1. Al(C2H5)Br(ads) → AlBr(ads) + C2H5(ads) on Al3Ta(110) with Al termination: rev-vdW-DF2 (remark: the saddle has no imaginary mode on a rigid slab) TS Al···C distance (bond cleavage) 3.47 angstrom, q_Bader(ads) at the TS -1.02 e, ΔZPE‡ (forward) -0.02 eV
2. reaction Al(Me-amd)(CH3)* → Al(Me-amd)* + CH3* on Al-terminated RuAl(100), Me-amd: N,N'-dimethylacetamidinate: rev-vdW-DF2 TS Al···C distance (bond cleavage) 3.54 angstrom, ν‡ (magnitude of the imaginary frequency, fixed slab) 183 cm⁻¹, q_Bader(ads) at the TS -1.20 e, ΔZPE‡ (forward) -0.03 eV
3. elementary step Al(CH3)F2* + * → AlF2* + CH3* on Mo(111): rev-vdW-DF2 TS Al···C distance (bond cleavage) 2.93 angstrom, ν‡ (magnitude of the imaginary frequency, fixed slab) 305 cm⁻¹, q_Bader(ads) at the TS -0.67 e, ΔZPE‡ (forward) -0.05 eV
4. splitting of Al(CH3)3* into Al(CH3)2* and CH3* on the aluminum-terminated (001) face of theta-CuAl2 after preadsorption of 5.5 chlorine atoms per square nanometer, 1.46 nm² surface supercell: rev-vdW-DF2 (remark: the surface itself rearranges; the layer rearranges into a higher form than its reference, and a lower one may exist) TS Al···C distance (bond cleavage) 2.62 angstrom, ν‡ (magnitude of the imaginary frequency, fixed slab) 88 cm⁻¹, q_Bader(ads) at the TS -0.25 e, ΔZPE‡ (forward) -0.02 eV